DFT results

We ran MACE-MPA-0 (machine-learned potential) on Y3Sb2Te [P-3m1] and found that its formation energy from the elements is -1.3 eV per atom.